Calculated properties

Crystal, System, Theory, Remark, "Adsorption energy, negative when adsorption is favourable [eV]"
"SiMe3Cl adsorbed on 4H-SiC(0001), with one H on each top Si atom", "coverage 1.02 per nm², intact", HSE06-D3//r2SCAN+rVV10, not checked against measurements, -0.41
SiCl4 adsorbed on α-cristobalite SiO2(101) with 4.9 single silanols per nm², "coverage 0.61 per nm², intact", RPBE-D3//r2SCAN+rVV10, the same calculation in r2SCAN+rVV10 missed its lab check, -0.36
CHF₃ adsorbed on the hydroxylated anatase TiO₂ (001) surface (4.7 terminal OH nm⁻²), "coverage 0.78 per nm², intact", r2SCAN+rVV10, not checked against measurements; the real surface's reconstruction is left out, -0.36
SiMe3(NMe2) adsorbed on bare monoclinic HfO2(001), "coverage 0.95 per nm², intact", RPA+rSE@PBEsol//r2SCAN+rVV10, "not checked against measurements; the surface is metastable, as it has a lower form; a bond of the surface opens", -1.60